monoclinic BaCO$_{3}$ by r2SCAN => average distance d$_{avg}$ from Ba to the 12 nearest atoms 2.912 angstrom